compound	symmetry	system	functional	remark	result
4H-silicon carbide	P6$_{3}$mc	As incorporated on the Si sublattice adjacent to H in an interstitial position, quasi-cubic (k) Si site, total magnetic moment 1 μB for q = +1 and 0 μB for q = 0, metastable configuration for q = 0	HISS + one-dimensional multiphonon theory with HSE06 coupling	one charge is never the lowest (negative U); other routes probably dominate; such values missed their lab check badly, and real capture can be far faster	direct multiphonon capture cross-section at 300 K (electron capture at charge +1) 2.7e-20 cm²
α-alumina	-	Mn incorporated on the Al sublattice, overall spin moment 4 μB when the defect charge is 0, 5 μB when it is -1	r2SCAN + one-dimensional multiphonon theory with HSE06 coupling	from an extrapolated curve; other routes probably dominate; such values missed their lab check badly, and real capture can be far faster	direct multiphonon capture cross-section at 300 K (hole capture at charge -1) 3.7e-21 cm²
zinc-blende gallium arsenide	F-43m	Ga on the As site adjacent to a vacancy on the As sublattice, total magnetic moment 1 μB for q = 0 and 0 μB for q = -1, metastable configuration at q = -1	r2SCAN + one-dimensional multiphonon theory with HSE06 coupling	from an extrapolated curve; other routes probably dominate; such values missed their lab check badly, and real capture can be far faster	direct multiphonon capture cross-section at 300 K (hole capture at charge -1) 6.1e-15 cm²
wurtzite aluminum nitride	-	Li incorporated on the Al sublattice, overall spin moment 2 μB when the defect charge is 0, 1 μB when it is -1	HSE06 + one-dimensional multiphonon theory	the carrier changes its orbital on the way; from an extrapolated curve; such values missed their lab check badly, and real capture can be far faster	direct multiphonon capture cross-section at 300 K (hole capture at charge -1) 1.3e-14 cm²; direct multiphonon capture cross-section at 150 K (hole capture at charge -1) 2.4e-14 cm²; direct multiphonon capture cross-section at 450 K (hole capture at charge -1) 9.9e-15 cm²; direct multiphonon capture coefficient at 300 K (hole capture at charge -1) 1.2e-07 cm³/s; activation energy of the capture cross-section near 300 K (hole capture at charge -1) -0.02 eV